cristobalite-type BPO$_4$ in I$\bar{4}$, Cd dopant on a B site (CdB), 1/5 substitution by r2SCAN meta-GGA → mean distance from the doped site to its 4 nearest neighbours 2.111 Å, change in volume per atom 15.90 %
orthorhombic tridymite (SiO$_2$) in C222$_1$, Ga dopant on a Si site (GaSi), 1/12 substitution by DFT (PBEsol) → mean distance from the doped site to its 4 nearest neighbours 1.815 Å, change in volume per atom 3.122 %
Al2AsPO8 in I-4, Hg substituting for Al, 1 in 4 by DFT (PBEsol) → mean distance from the doped site to its 4 nearest neighbours 2.145 Å, change in volume per atom 1.705 %
SnGeSi$_6$ in P$\bar{4}$2m, Ga dopant on a Sn site (GaSn), 1/4 substitution by DFT (PBEsol) (remark: doubtful) → mean distance from the doped site to its 4 nearest neighbours 2.370 Å
GaIn$_3$O$_6$ in R3, P dopant on an O site (PO) (site 1 of 2), P doping level: 16.7% by DFT (PBE) → mean distance from the doped site to its 4 nearest neighbours 2.384 Å, change in volume per atom 22.49 %
AlCsH$_4$ in Pnma, Co dopant on an Al site (CoAl), 1/4 substitution by DFT (PBE) → mean distance from the doped site to its 4 nearest neighbours 1.543 Å, change in volume per atom -16.57 %
Rh$_2$CaO$_4$ in Fd$\bar{3}$m, F dopant on an O site (FO), F doping level: 6.25% by DFT (PBE) → mean distance from the doped site to its 4 nearest neighbours 2.421 Å, change in volume per atom -0.142 %
SiGe in R3m, Ga dopant on a Si site (GaSi) (next to 4 Si), 1/16 substitution by DFT (PBE) (remark: doubtful) → mean distance from the doped site to its 4 nearest neighbours 2.415 Å
beta-quartz BeF$_2$, Au dopant on a Be site (AuBe), 1/9 substitution by DFT (PBEsol) → mean distance from the doped site to its 4 nearest neighbours 2.102 Å, change in volume per atom 0.665 %
6H-SiC in P63mc, Ga substituting for Si (site 1 of 3), 16.7% Ga by DFT (PBE) (remark: doubtful) → mean distance from the doped site to its 4 nearest neighbours 2.020 Å, change in volume per atom 3.263 %